Calculated properties

Hf₄AuAgAl₆ (C2/m), Va_Al[0] (next to 4 Al and 2 Au), supercell size: 36 atoms
functional: DFT (PBEsol)
density of states within about 0.4 eV of the Fermi level: 0.743 states/eV per atom